Computed values

crystal, case, theory, remark, change in vacuum level on adsorption (after minus before) [eV]
"fluorinated monoclinic HfO2(001), with 7.6 bridging F per nm²", "intact adsorbed SiMe3(NHSiMe3), coverage 0.95 per nm²", r2SCAN on r2SCAN+rVV10 geometries, "one of several forms of this termination; the surface is metastable, as it has a lower form", -0.75
(101) facet of SiO2 in the α-cristobalite phase capped with 4.9 OCH3 per nm², "reacted atomic O (turned into OH (with H from the slab, on C)), 0.61 nm⁻² coverage", r2SCAN on r2SCAN+rVV10 geometries, other products may be lower, 0.28
hydroxylated w-ZnO(0001) with a bridging OH coverage of 5.6 nm⁻², "adsorbed product of the step O-ZnEt* + OH → O-Zn(OH)* + Et (earlier: ZnEt2 binds at O-H and loses Et as C2H6), 0.92 nm⁻² coverage", r2SCAN on r2SCAN+rVV10 geometries, the slab has an unscreened polarization field; the product may have lower forms, 0.70